DFT results

Th₅As₄Te (R-3m) by r2SCAN+rVV10 -> formation energy -1.53 eV per atom
ThCu2As2 (Pnma) by r2SCAN meta-GGA -> formation energy -0.76 eV per atom